Formula & Space group & Functional & Remark & Enthalpy of mixing ΔH$_{mix}$ from the I4/mmm end members Sn$_{2}$CdS$_{3}$ and Sn$_{2}$CdTe$_{3}$ [meV atom⁻¹] \\
\hline
ordered Sn$_{2}$CdTe$_{1.5}$S$_{1.5}$ & No. 38 & r2SCAN+SOC & doubtful: the cell and its end members may not have kept one structure & 65.22 \\